Simulation summary

formula & case & functional & remark & result \\
\hline
α-cristobalite SiO₂(101) with 4.9 Q3 silanols per nm² & etch step (*O)2SiF2 + HCl(g) → (*O)SiClF2 + *OH (HCl breaking the Si-O back bond; once the site has reacted with 1 HF), 1.63 nm^2 surface supercell & transition-state theory on RPBE//r²SCAN+rVV10 & r2SCAN+rVV10 missed its lab check on barriers & log10 r (r in s⁻¹ per free site) from the gas phase at 1 Torr, 25 °C -23.2; log10 r (r in s⁻¹ per free site) from the gas phase at 1 Torr, 250 °C -12.3; log10 r (r in s⁻¹ per free site) from the gas phase at 1 Torr, 600 °C -6.5; log10 of the unimolecular rate constant in s⁻¹ at 25 °C, adsorbed state to transition state -15.5 \\
Si(100)-(2×1), with one H on each dimer atom & etch step (*Si)2(*SiH)SiF + H2O2(g) → (*Si)2SiF(OH) + *SiH(OH) (H2O2 breaking the Si-Si dimer bond), 1.18 nm² cell & transition-state theory on r²SCAN+rVV10 & this method missed its lab check on barriers; a higher saddle may lie on the way; a lower path may exist; a structure isn't fully relaxed; other bonds change too & log10 r (r in s⁻¹ per free site) from the gas phase at 1 Torr, 25 °C -11.4; log10 r (r in s⁻¹ per free site) from the gas phase at 1 Torr, 250 °C -5.7; log10 r (r in s⁻¹ per free site) from the gas phase at 1 Torr, 600 °C -2.4 \\